crystal & system & method & remark & result \\
\hline
Si0.5Ge0.5(100)-(2×1), with one F on each dimer atom & etch step (*Si)2GeF2 + F(g) → (*Si)GeF3 + *Si• (F• breaking the Ge-Si back bond, from the Ge side; once the site has reacted with 1 F2), at a site where one Ge atom starts bonded to F at 1.72, F at 1.77, Si at 2.39, Si at 2.40 Å, 1.22 nm² cell & r²SCAN+rVV10 & one random arrangement of the alloy; the path was followed in a higher electronic state & bond length of the newly formed Ge–F bond in the product state 1.73 Å \\
dimer-reconstructed Si(100)-(2×1) surface with each dimer atom capped by one H & etch step (*Si)2(*SiH)GeF + HF(g) → (*Si)2GeF2 + *SiH2 (HF breaking the Ge-Si dimer bond; Ge in place of the reacting Si atom), surface unit cell of 1.18 nm² & r²SCAN+rVV10 & - & bond length of the newly formed Ge–F bond in the product state 1.74 Å; bond length of the newly formed Si–H bond in the product state 1.48 Å \\
Ge(110) surface with each topmost Ge atom bonded to one H atom & etch step (*Ge)(*GeH)GeF2 + F2(g) → (*Ge)GeF3 + *GeHF (F2 breaking the Ge-Ge chain bond; once the site has reacted with 1 HF), 1.36 nm² supercell & r²SCAN+rVV10 & - & length of the new Ge-F bond in the product (shorter of two) 1.76 Å; length of the new Ge-F bond in the product (longer of two) 1.76 Å \\